## BeZnIBr3 (space group P1)
rVV10 results
volume: 30.5 Å³/atom

## TiIrGa5 (space group P4/mmm)
DFT-HSE06 results
energy of formation: -0.45 eV/atom

## Mo$_2$GeSi$_3$ (space group P4/mmm)
DFT-HSE06 results
density of states within about 0.4 eV of the Fermi level: 0.064 states/eV per atom

## monoclinic gallium sesquioxide
DFT-PBEsol results
lowest optical phonon at the zone centre (negative if imaginary): 105.6 cm⁻¹
mean lattice thermal conductivity at 300 K: 16.40 W/(m K)
mean lattice thermal conductivity at 300 K with a single isotope of each element: 16.56 W/(m K)
expt.: thermal conductivity = 21 W/(m K) (β)

## CsSnFBr$_2$ (space group P2$_1$/m)
MACE-MPA-0 (machine-learned potential) results
lowest optical phonon at the zone centre (negative if imaginary): -39.35 cm⁻¹

## Nb3VP4 (space group P3m1)
DFT-HSE06 results
lowest optical phonon at the zone centre (negative if imaginary): 122.5 cm⁻¹

## TiHfS$_4$ (space group P$\bar{6}$m2)
MS-B86bl results
remark: doubtful: the gap is so narrow that the bands may be crossed or inverted
theoretical band gap: 0.09 eV

## Sr2Pb4Sb3As (space group Cm)
B3LYP results
theoretical band gap: 0.62 eV

## PdCo$_2$InSb (space group P3m1)
DFT-PBEsol results
bulk modulus: 148 GPa

## Ti$_3$InN (space group Pm$\bar{3}$m), -2% biaxial strain in the (001) plane
r2SCAN+D3(BJ)-ATM+SOC results
volume: 14.4 Å³/atom

## Mg4ZnCdS6 (space group C2/m)
DFT-PBEsol results
bulk modulus: 82 GPa

## CsRb2AuF4 (space group Imm2)
DFT-PBEsol results
energy of formation: -2.03 eV/atom

## Zr$_6$Al$_2$P (space group P$\bar{6}$2m)
DFT-r2SCAN results
density of states within about 0.2 eV of the Fermi level: 0.901 states/eV per atom

## PdAg3 (space group I4/mmm)
DFT-HSE06 results
theoretical band gap: 0.00 eV

## Ba$_2$Ag$_2$SeTeF$_2$ (space group P4mm), +1.5% biaxial strain in the (100) plane
DFT-PBEsol results
volume: 23.1 Å³/atom

## TiSnSe$_4$ (space group P$\bar{3}$m1)
rVV10 results
density of states within about 0.2 eV of the Fermi level: 0.211 states/eV per atom
shear modulus (Hill average): 18.16 GPa
Young's modulus (Hill average): 46.66 GPa
elastic constant C11: 101.6 GPa
elastic constant C12: 27.71 GPa
elastic constant C13: 17.40 GPa